Calculated properties

compound & space group & functional & result \\
\hline
V$_4$Bi$_6$SrO$_{20}$ & P-1, No. 2 & r2SCAN meta-GGA & average Bader volume per Sr atom 16.5 Å3; average Bader volume per Bi atom 18.8 Å3; average Bader volume per V atom 7.5 Å3; average Bader volume per O atom 15.1 Å3 \\
MnTh2Se5 & C2/c & r2SCAN+rVV10 & average Bader volume per Mn atom 12.1 Å3; average Bader volume per Th atom 21.2 Å3; average Bader volume per Se atom 28.8 Å3 \\